DFT results

formula & method & work of separation [J/m2] & minimum distance across the interface d_min [Å] & contact potential across the interface [eV] \\
\hline
Fm-3m Pt(110) on Pm-3m ZrRu(110) & r²SCAN+rVV10 & 4.91 & 2.56 & 1.13 \\